First-principles data

- rutile tin(IV) oxide, In-for-Sn substitution: r2SCAN with HSE06 band edges (remark: further charges may be stable) 300 K emission peak width (FWHM) for capture of a CBM electron by the 0 charge state 0.62 eV
- zinc monoxide, Cu-for-Zn substitution next to an Al-for-Zn substitution: HSE pairing energy for Al_Zn[+] + Cu_Zn[0] ⇌ (Al_Zn–Cu_Zn)[+] (positive = bound) 0.10 eV, pairing energy for Al_Zn[+] + Cu_Zn[0] + e⁻ ⇌ (Al_Zn–Cu_Zn)[0] (positive = bound) 0.34 eV
- orthorhombic ordered Mg0.25Cd0.75Te [Amm2, orthorhombic], Al-for-Mg substitution: r2SCAN+rVV10 with HSE06 band edges charge-state transition level (0/+) referenced to the VBM 1.90 eV, charge-state transition level (0/+) under the CBM 0.02 eV
- rhombohedral Sr4SnO6 [R-3c, rhombohedral], (02-21)-oriented surface, O (out of Sr2O2) termination above O and Sr, from the bulk band edges: HSE ionization potential (IP) 6.0 eV